First-principles data

Crystal & Symmetry & System & Theory & Result \\
\hline
ZrMoC₂ & No. 123 & +2.25% [001] uniaxial strain & LDA & density of states within about 0.2 eV of the Fermi energy 0.432 states/eV per atom; mean magnitude of the group velocity on the Fermi surface 6.141 10⁵ m/s \\
YGa₆ & No. 221 & - & WC & density of states within about 0.2 eV of the Fermi energy 0.635 states/eV per atom \\